Computed values

K2PbBiSb (Ima2) | DFT (PBEsol) | calculated E_gap: 0.00 eV
Rb2PdSe2 (Immm) | HSE06 hybrid DFT | calculated E_gap: 1.81 eV
NbVF6 (I4/mmm, tetragonal), +1% uniaxial strain along [110], other dimensions held | r2SCAN meta-GGA | calculated E_gap: 0.57 eV
Pb3Hg2Se3Te2 (Cm, monoclinic), on the lattice of Cd3Hg2Se3Te2 | r2SCAN meta-GGA | calculated E_gap: 1.03 eV
MgHgSn2P4 (I-4) | DFT (PBEsol) | calculated E_gap: 0.53 eV
BaMnWO6 (P312, trigonal), -2% uniaxial strain along [11-20] | HSEsol | calculated E_gap: 3.65 eV
lithium iodide (P-3m1, trigonal), -0.5% uniaxial strain along [1-100] | HSE06+D3 | calculated E_gap: 5.22 eV [experiment: unstrained LiI (Fm-3m): band gap 6.0 eV]
Na3ClBr2 (P-3m1, trigonal) | HSE06 hybrid DFT | calculated E_gap: 5.40 eV
Na2Cd2F4BrCl (I4mm, tetragonal) | HSE06 hybrid DFT | calculated E_gap: 4.26 eV
Y5ScSe3S3 (Cm, monoclinic) | HSE06 hybrid DFT | calculated E_gap: 0.00 eV
Hg4ZnS4Te (Imm2, orthorhombic), on the lattice of Cd4ZnS4Te | r²SCANh | calculated E_gap: 0.22 eV
Y2ZnSi (Amm2, orthorhombic), on the lattice of Y2ZnAl | HSE06 hybrid DFT | calculated E_gap: 0.00 eV